Simulation summary

Ag2CuAsO4 (P1) by SevenNet-0 (machine-learned potential) -> E_f -0.67 eV/atom